Simulation summary

With r2SCAN+rVV10, we obtain for acetic acid adsorbed on α-cristobalite SiO2(101) with 4.9 Si-CH3 per nm² (coverage 0.61 per nm², intact) a slab deformation energy of 0.03 eV, a ΔE_def of the adsorbate of 0.01 eV, an interaction energy between the deformed adsorbate and the deformed surface of -0.54 eV and a dispersion component of the adsorption energy from the nonlocal correlation functional of -0.19 eV.